Q: What does r2SCAN give for monoclinic La1 Si1 Sr2 (P21/c, #14)?
A: The ΔHf is -0.40 eV per atom.